r2SCAN+SOC run on Pd2Pt6Ga [#44] finished: DOS within ~0.2 eV of E_F = 0.957 states/eV per atom